First-principles data

| Crystal | System | Functional | Remark | Result |
|---|---|---|---|---|
| wurtzite GaN | nearest-neighbor Mg_Ga–Mn_Ga pair, charge +1, spin 1, about Cs symmetry, nucleus: Mg with 4 N at 2.02 to 2.14 Å, part of the defect, 3.19 Å from the atom with the most spin | HSE | - | ²⁵Mg nuclear quadrupole coupling constant 9.95 MHz; electric field gradient asymmetry parameter 0.27; Voronoi spin population of the atom 0.004 electrons; atomic s spin population ρ_s (PAW sphere) 0.001 electrons; p-orbital spin population in the atom's PAW sphere 0.001 electrons |
| Si-Si bond oxidation of SiH(OSiH3)(SiH3)-SiH3 (cluster model of silicon's native oxide) by H2O2 with HF in aqueous solution | 3 additional explicit solvent waters, etchant standard state 1 mol/L, etchant pieces together from the start, non-lowest alternative, single-step oxidation | r2SCAN-D4/SMD//B3LYP-D4 | this method missed its lab check | ΔG‡(25 °C, largest rise from reactants or any earlier minimum) 60.3 kJ/mol |